- HgCd4Se5 [I-4m2], (1 0 0) slab, film 8.6 angstroms in thickness: r²SCAN+D3(BJ) E_vac − E_CBM 4.38 eV
- Al3NiSc3Si2 [P-62m], (10-10) slab, film 5.7 angstroms in thickness: PBEsol+DMFT maximum long-time d-shell magnetic moment in the paramagnetic phase 0.032 Bohr magnetons, highest instantaneous on-site magnetic moment of the d electrons 0.985 Bohr magnetons, ratio of the quasiparticle effective mass to the band mass 1.030
- Nb2Mn3Rh [P63/mmc], neutral Nb-on-Rh antisite, 36-atom cell, from the pure elements: PET-OMat-S (machine-learned potential) ΔEf 1.30 eV
- Ti4Mo3 [R-3m], (10-11) surface, 11.3 Å film: HSEsol calculated band gap 0.00 eV